First-principles data

Within r2SCAN+rVV10, C on Ge's site in cristobalite-like GeSe2 (I-42d) is found to have a nearest-neighbour distance d_NN of C (neighbour: Se), charge 0 of 1.98 Å, a C displacement from the ideal lattice site, charge state 0 of 0.03 Å, a nearest-neighbour distance d_NN of C (neighbour: Se), charge -2 of 1.99 Å and a C displacement from the ideal lattice site, charge state -2 of 0.02 Å.

Within r2SCAN+rVV10, the C_W defect in 2H-WSe₂ is found to have a nearest-neighbour distance d_NN of C (neighbour: Se), charge +1 of 1.95 Å, a C displacement from the ideal lattice site, charge state +1 of 1.31 Å, a nearest-neighbour distance d_NN of C (neighbour: Se), charge -1 of 1.96 Å, a C displacement from the ideal lattice site, charge state -1 of 1.32 Å, a nearest-neighbour distance d_NN of C (neighbour: Se), charge -2 of 1.97 Å and a C displacement from the ideal lattice site, charge state -2 of 1.51 Å.

The C_As defect in monoclinic As₂Se₃ (C2/m) (4i lattice site, nearest-neighbour shell of 3 Se atoms, mean separation 2.47 Å) was studied in r2SCAN+rVV10, where its nearest-neighbour distance d_NN of C (neighbour: Se), charge +1 equals 1.86 Å, its C displacement from the ideal lattice site, charge state +1 equals 0.88 Å, its nearest-neighbour distance d_NN of C (neighbour: Se), charge -1 equals 1.84 Å and its C displacement from the ideal lattice site, charge state -1 equals 1.29 Å.

Interstitial C in zinc-blende ZnSe (F-43m) was studied in DFT-r2SCAN, where its nearest-neighbour distance d_NN of C (neighbour: Se), charge +1 equals 1.76 Å and its nearest-neighbour distance d_NN of C (neighbour: Se), charge -1 equals 1.90 Å.